Simulation summary

Task: estimate the SCAN result for MgRuNiAl (F-43m).
Answer: density of states within about 0.4 eV of the Fermi energy 0.390 states/eV per atom

Q: What does r²SCAN give for the V_Pt⁰ defect in A15 Ta3Pt (32-atom cell, Ta-rich)?
A: The formation energy E_f is 3.35 eV.

Q: What does HSE give for a TbIr2Si2(100) slab (P4/nmm) (6.1 Å film)?
A: The net magnetic moment μ is 1.24 μ_B/atom.

Q: What does r²SCAN give for a MgSc4Ag5(110) slab (P4/mmm) (9.4 Å film)?
A: The surface formation energy is 1.15 J/m².

Task: estimate the HSE12 result for the V_La⁰ defect in LaRh2P2 (P3_221) (30-atom cell).
Answer: density of states within about 0.4 eV of the Fermi energy 0.345 states/eV per atom

Q: What does TASK give for the Ca_In defect in wolframite-type InVO4 (P2/c) (1 in 4)?
A: The net spin magnetisation per cell is 1 Bohr magnetons and the largest on-site spin moment is 0.188 Bohr magnetons.

Task: estimate the r²SCAN+rVV10 result for Fe substituting for Si (site 1 of 3) in SiO2 (C2/m) (1 in 12).
Answer: net spin magnetisation per cell 4 Bohr magnetons and largest on-site spin moment 3.080 Bohr magnetons

Q: What does GGA-PBEsol give for ScRhAu2 (I4/mmm)?
A: The density of states within about 0.2 eV of the Fermi energy is 0.364 states/eV per atom, the avg. Fermi velocity vF is 3.724 10⁵ m/s, the GH is 71.55 GPa, the E_Hill is 188.7 GPa, the C11 is 240.9 GPa and the C12 is 157.1 GPa.